Calculated properties

When Al1 Lu1 (Cmcm) is calculated with r²SCAN+rVV10, the density is 7.58 g/cm³, the energy above competing phases is 33 meV/atom, the cohesive energy is 4.58 eV/atom and the states at Fermi level is 0.59 per eV per atom.